Ru(CH3)(CO)2/Ru(0001) adsorption system by rev-vdW-DF2 -> shortest adsorbate-surface Ru-Ru bond length 2.52 Å, shortest C–Ru bond length between adsorbate and surface 2.02 Å, shortest O–Ru bond length between adsorbate and surface 2.24 Å, longest intra-adsorbate Ru-C bond length 2.07 Å, longest intra-adsorbate C-H bond length 1.10 Å, longest intra-adsorbate C-O bond length 1.25 Å
Si(100)-(2×1), with one OH and one H on each dimer, and every OH on the same side of the row, C atom (bonded to 3 H and N; one of 8 alike) of intact adsorbed Zr(NMe2)4, coverage 0.85 per nm² by r2SCAN ΔSCF on r2SCAN+rVV10 geometries (remark: not checked against measurements; at best metastable, as a reacted form is lower) -> C 1s binding energy shift with respect to C bound to 3 H and one N in gas-phase TDMAZr -1.40 eV, initial-state C 1s binding-energy shift vs. C bound to 3 H and N in Zr(NMe2)4(g) 0.04 eV, final-state (screening) part of the C 1s shift (relative to C bonded to 3 H and N in gaseous Zr(NMe2)4) -1.44 eV
one Cr atom on free-standing monolayer 1H-NbS2 with two S vacancies, one in each face and as close as they can be by RPBE on rev-vdW-DF2 geometries (remark: not checked against measurements) -> trans-sheet penetration energy barrier measured from the as-landed position 2.01 eV
amorphous InGaZnO4 with 6.9 OH per nm², surface Zn atom (bonded to 3 O, and to N of the adsorbate; 1.0 Å below the adsorbate-free surface's top heavy atom) beside intact adsorbed SiMe2(NMe2)2, coverage 0.86 per nm² by r2SCAN ΔSCF on r2SCAN+rVV10 geometries (remark: its lab check passed, but had no case like this; one small patch, and a learned potential made the glass; the surface is metastable, as it has a lower form; its calibration, in a metal, may not carry over; a bond of the surface opens) -> binding energy E_b of the zinc 2p3/2 level with respect to the vacuum level of the surface without adsorbates (calibrated to one measured line) 1025.81 eV
gas-phase reaction AuMe3(PMe3) + H2O → AuMe2(OH)(PMe3) + CH4 by r2SCAN-D4//PBE0-D3(BJ) (remark: not checked against measurements; the barrier from the reactants' complex may be much higher) -> ΔH^‡ at 298 K for one step, referenced to isolated reactants 115.9 kJ mol⁻¹
silanol-terminated SiO2 (α-cristobalite, (101) face) with 4.9 single ≡Si–OH sites per nm², Si atom (in C5H13OSi; bonded to O and 2 C, and to O of the surface) of the adsorbed product of the step O-SiMe2(NMe2)* + iPrOH → O-SiMe2(OiPr)* + HNMe2 (earlier: SiMe2(NMe2)2 binds at O-H and loses NMe2 as HNMe2), adsorption density 0.61 nm⁻² by HSE06 ΔSCF on r2SCAN+rVV10 geometries (remark: its lab check passed, but had no case like this; the product may have lower forms) -> binding energy E_b of the silicon 2p3/2 level with respect to the vacuum level of the surface without adsorbates (calibrated to one measured line) 107.60 eV, ΔE_B(Si 2p3/2) relative to the substrate line -1.09 eV
SiHBr3* → SiBr3* + H* on the Si-terminated TaSi2(10-12) surface by harmonic transition-state theory on r2SCAN+rVV10//rev-vdW-DF2 (remark: the same calculation in rev-vdW-DF2 missed its lab check on barriers; the saddle is mainly another motion than the bond's breaking) -> decadic logarithm of the forward rate coefficient in s⁻¹ at 200 °C 11.9, decadic logarithm of the forward rate coefficient in s⁻¹ at 300 °C 12.0, decadic logarithm of the forward rate coefficient in s⁻¹ at 400 °C 12.0, log10 k_b (s⁻¹ per site, unit coverages) at 300 °C 3.0, log10 of the reactive sticking probability at 300 °C -0.9
gas-phase dissociative electron attachment e⁻ + InMe(NMe3) → In(NMe3)⁻ + CH3 by B2GP-PLYP-D3(BJ)//ωB97X-D3(BJ) (remark: not checked against measurements) -> thermochemical onset at 0 K 2.25 eV
step NH3* + F* → NH2* + HF* on Mo(110) with a preadsorbed F coverage of 10.7 nm⁻², slab cell with a surface area of 1.12 nm² by rev-vdW-DF2 (remark: not checked against measurements; the layer rearranges into a higher form than its reference, and a lower one may exist; an adsorbed state may be short-lived; the layer has a lower arrangement that the search missed) -> reaction energy with each species adsorbed separately 0.71 eV
reaction Ti(N(CH3)2)2Cl2* + H* → Ti(N(CH3)2)2Cl* + HCl* on Si-terminated C54-TiSi2(111) by harmonic transition-state theory on rev-vdW-DF2 (remark: this method missed its lab check on barriers) -> lg(k_f/s⁻¹) at 200 °C, site-normalised, unit coverages -6.1, lg(k_f/s⁻¹) at 300 °C, site-normalised, unit coverages -2.6, lg(k_f/s⁻¹) at 400 °C, site-normalised, unit coverages -0.2, log10 k_b (s⁻¹ per site, unit coverages) at 300 °C 8.2
a-HfO2 (6.7 OH/nm²), HfI4 adsorbed on a full inhibitor layer of bis(dimethylamino)dimethylsilane (bound by SiMe2(NMe2)2 + H* → SiC4H12N* + C2H7N; 1.7 per nm²), less one molecule per cell,, in-plane cell area 1.19 nm² by transition-state theory on rev-vdW-DF2//r2SCAN+rVV10 (remark: not checked against measurements; one patch of a glass that a learned potential made; with estimated vibrations) -> Arrhenius parameter E_a of molecular desorption at 250 °C 1.00 eV, 150 °C rate constant for desorption as the intact molecule, as log10(k/s⁻¹) 7.4, 250 °C rate constant for desorption as the intact molecule, as log10(k/s⁻¹) 9.6, 350 °C rate constant for desorption as the intact molecule, as log10(k/s⁻¹) 11.2
clean (111) surface of copper, tetrakis(tert-butoxo)hafnium adsorbed on a full inhibitor layer of butylphosphonic acid (bound by BuPO3H2 → PC4H10O3* + ½ H2; 5.4 per nm²), in-plane cell area 1.48 nm² by transition-state theory on optB88-vdW//r2SCAN+rVV10 (remark: not checked against measurements; with estimated vibrations) -> 150 °C rate constant for desorption as the intact molecule, as log10(k/s⁻¹) 11.2
hydroxyl-terminated α-Al2O3(0001) at a bridging OH coverage of 15.3 nm⁻², surface O atom (bonded to H and 2 Al, and to In of the adsorbate; donating 2 H bonds to O; 0.1 Å above the adsorbate-free surface's top heavy atom) beside intact adsorbed InMe3, adsorption density 0.73 nm⁻² by r2SCAN on r2SCAN+rVV10 geometries -> ground-state q_Bader(O) -1.49 e, O Bader charge (core-hole state, incl. hole charge) -0.92 e
amorphous In-Ga-Zn-O (In:Ga:Zn = 1:2:1), O atom (bonded to 1 Ga and 3 Zn; 2.89 Å from the defect) at an O vacancy holding one H (charge +1; as H on metal; the missing O was bonded to 1 In, 1 Ga and 1 Zn; nearest metals Ga at 1.7 Å, Zn at 1.9 Å, In at 2.9 Å, Zn at 3.5 Å and Ga at 3.5 Å) by DFT (r2SCAN) (remark: such values missed their lab check; a learned potential made the glass; includes a lasting rearrangement of the glass) -> ¹⁷O C_Q 0.89 MHz, asymmetry η_Q of the quadrupole coupling tensor 0.52
one N2 molecule on free-standing monolayer 1H-MoS2 with one S vacancy in the upper face by r2SCAN+rVV10 (remark: r2SCAN+rVV10 missed its lab check on the few such cases measured; one such state, which may not be the lowest) -> energy relative to the free gas (chemisorbed) 0.167 eV
trigonal ditantalum carbide [No. 164], Ag diffusion via vacancies, Ta-substitutional, in a pair with V_Ta, rich limits at Δμ_i = 0 or zero vacancy formation energy, whichever is reached first, without other compounds by PBEsol on r2SCAN geometries (remark: the same calculation in r2SCAN missed its lab check; diffusion in real samples may be far faster) -> activation energy of diffusion with equilibrium vacancies, Ta-rich 7.74 eV, activation energy of diffusion with equilibrium vacancies, C-rich 6.74 eV
gas-phase dissociative ionization e⁻ + Ge(CH2SiMe3)Cl3 → Ge(CH2SiMe3)Cl2 + Cl⁺ + 2 e⁻ by PBE0-D3(BJ)//ωB97X-D3(BJ) (remark: not checked against measurements) -> thermochemical onset at 0 K 16.91 eV
amorphous phase of ZrO2, reaction Zr-O + NH3 → Zr-NH2 + H-O of one molecule with one Zr-O bond, at one 2.18 Å bond picked for a low product, with the attacked Zr bonded to 6 O, and the leaving O to 4 Zr at angles of 100°, 103° and 106° to the bond by rev-vdW-DF2 on r2SCAN+rVV10 geometries (remark: the same calculation in r2SCAN+rVV10 missed its lab check on reaction energies; a learned potential made the glass; other bonds change too; the search is unsure in glasses with a metal; the attacked bond doesn't fully break) -> energy change on reaction, starting from the free gas and the gas-free glass (negative when favoured) -0.06 eV
the reaction AlI2* → AlI* + I* on Al/Ir-terminated IrAl(110) by RPBE//rev-vdW-DF2 (remark: this method puts whole depositions too far uphill) -> reaction energy with each species adsorbed separately -0.49 eV
defect-free In–O bond near the amorphous Al2O3/bixbyite In2O3(001) heterointerface, 0.3 Å into the amorphous Al2O3 from interface 1, total charge 0, reaction: In-O + H2 → In-H + H-O by DFT (r2SCAN) (remark: one path at one site in one model; the bonds that change differ from those named; the products have a lower arrangement; not checked against measurements) -> E_FS relative to neutral site + H2(g) 0.63 eV
a-Si3N4 with 4.3 NH2/nm² and 4.3 NH/nm², inhibitor layer of 1,2,4-triazole (bound by triazole + NH2* → C2H2N3* + NH3), surface cell area 1.16 nm², 0.9 molecules nm⁻² by r2SCAN+rVV10 (remark: one patch of a glass that a learned potential made; the slab has a lower form; this layer may not form) -> mean N-Si bond length to the surface 1.82 Å, mean Bader charge of the largest adsorbed fragment of a molecule -0.85 e, change in the cell's dipole moment from the uninhibited surface (positive if its positive end points outward) -0.36 e Å
an N vacancy near the interface of Si2N2O on Si(001), 1.4 Å into the amorphous Si2N2O from interface 1, total charge +1, reaction: among the atoms of the N vacancy + H2, a step that breaks N-Si, Si-Si and H-H and forms Si-H and Si-H by HSE06 + transition-state theory with a kT/h prefactor (remark: one path at one site in one model; a more direct path may be much lower; not checked against measurements) -> log₁₀ of the forward reaction rate (s⁻¹) including zero-point energy at 125 °C 0.2, log₁₀ of the forward reaction rate (s⁻¹) including zero-point energy at 400 °C 5.6, log10 of the reverse-reaction rate per second with zero-point vibrational energy correction, 125 °C -0.9, log10 of the reverse-reaction rate per second with zero-point vibrational energy correction, 400 °C 5.0
zinc-blende ZnSe [F-43m] by r2SCAN + Boltzmann transport (3- and 4-phonon and isotope scattering) (remark: only informally compared with measurements) -> lattice thermal conductivity at room temperature with a boundary scattering length of 20 nm 4.22 W/mK, lattice thermal conductivity at room temperature with a boundary scattering length of 100 nm 8.56 W/mK, lattice thermal conductivity at room temperature with a boundary scattering length of 1000 nm 14.4 W/mK